| Compound | System | Theory | Remark | Binding energy relative to the free atom (positive = bound) [eV] |
|---|---|---|---|---|
| a single Mg adatom on bare TiN(111), ending in Ti | unreacted with the surface | RPBE | the same calculation in r2SCAN+rVV10 missed its lab check; the program warned about an electronic state; the slab's magnetism may be an artefact | 1.64 |
| In_1 on monolayer MoS₂ | unreacted with the surface | r2SCAN+rVV10 | this method missed its lab check | 1.34 |
| one Ta adatom on H/Si(100)-(2×1) with H–Si–Si–H dimers | with any surface reaction taken into account | r2SCAN+rVV10 | this method missed its lab check; it reacts with the surface, and a lower structure may well be missing | 4.92 |
| Sb adatom on Cu(111) | unreacted with the surface | RPBE | the same calculation in r2SCAN+rVV10 missed its lab check | 2.60 |
| single Cu adatom on α-cristobalite SiO2(101) with 4.9 single silanols per nm² | unreacted with the surface | HSE06+D3(BJ)//r2SCAN+rVV10 | the same calculation in r2SCAN+rVV10 missed its lab check | 0.42 |
| single Cu atom adsorbed on clean GaN(101̄0) | unreacted with the surface | r2SCAN+rVV10 | this method missed its lab check | 2.54 |
| Fe_1 on monolayer WSe₂ | unreacted with the surface | HSE06+D3(BJ)//r2SCAN+rVV10 | the same calculation in r2SCAN+rVV10 missed its lab check | 0.49 |
| single In adatom on hydroxylated α-Al2O3(0001), with 15.3 bridging OH per nm² | unreacted with the surface | HSE06+D3(BJ)//r2SCAN+rVV10 | the same calculation in r2SCAN+rVV10 missed its lab check | 1.10 |